Compound & Space group & Theory & Mean imaginary dielectric constant ε₂ due to interband transitions at wavelengths of 800 to 2500 nm \\
\hline
Ir$_2$NiTa & P4/mmm, tetragonal & DFT (r2SCAN) & 28 \\
Ag$_3$GeSr$_2$ & Pmm2, orthorhombic & DFT (r2SCAN) & 21 \\
HfNiPZr & P2$_1$/m, monoclinic & DFT (r2SCAN) & 33 \\
Au$_2$BaP & I$\bar{4}$m2, tetragonal & r²SCAN+rVV10 & 5.5 \\
La$_4$SSe$_2$Si & P2/m, monoclinic & r²SCAN+rVV10 & 4.7 \\
Al$_8$HfY$_3$ & P3m1, trigonal & DFT (r2SCAN) & 37 \\
B$_2$Ir$_3$ & Fdd2, orthorhombic & DFT (r2SCAN) & 37 \\
AlPt$_8$ & I4/mmm, tetragonal & DFT (r2SCAN) & 53 \\
Hf2ZnSb & P21/m & DFT (r2SCAN) & 22 \\
AgSc$_2$Sn & P4/mmm, tetragonal & DFT (r2SCAN) & 23 \\
BCo$_2$RuZr & P4/mmm, tetragonal & DFT (r2SCAN) & 22 \\
YTi2Ir3 & P4/mmm & DFT (r2SCAN) & 35 \\
C$_2$S$_2$Ti$_3$Zr & P3m1, trigonal & DFT (r2SCAN) & 36 \\
Pd4Ag3Al & I4/mmm & DFT (r2SCAN) & 31 \\
Pd5Si & Cm & DFT (r2SCAN) & 35 \\
Zr6SiTe2 & P-62m & DFT (r2SCAN) & 36 \\
Nb3Be3Ga2 & Cmcm & DFT (r2SCAN) & 36 \\
NbNiAl & I4mm & DFT (r2SCAN) & 37 \\
TiMnNi2Ir2Al2 & P-4m2 & DFT (r2SCAN) & 19 \\
Al$_3$BaZn & I4mm, tetragonal & DFT (r2SCAN) & 26 \\
CuGa$_5$Ir$_6$ & Cmmm, orthorhombic & DFT (r2SCAN) & 20 \\
alpha-Ta2C & P-3m1 & DFT (r2SCAN) & 34 \\
Mg5Rh6In & Immm & DFT (r2SCAN) & 15 \\
Al$_{12}$CaPt$_6$ & R$\bar{3}$m, rhombohedral & DFT (r2SCAN) & 25 \\
Ti4IrAg & P4/mmm & DFT (r2SCAN) & 40 \\
Pd$_{15}$Sn$_4$Y & P4/mmm, tetragonal & DFT (r2SCAN) & 46 \\
As$_3$BiS$_2$Y$_6$ & C2/m, monoclinic & DFT (r2SCAN) & 2.9 \\
Al$_4$Au$_3$La$_2$Sn & P$\bar{4}$m2, tetragonal & DFT (r2SCAN) & 27 \\
CoGa$_2$MnRh$_4$ & P4/mmm, tetragonal & DFT (r2SCAN) & 24 \\
BiGaLa$_2$ & Cmcm, orthorhombic & r²SCAN+rVV10 & 15 \\
MnCuAl2 & P4/mmm & DFT (r2SCAN) & 14 \\
Au6ZnIn & Fmmm & DFT (r2SCAN) & 28 \\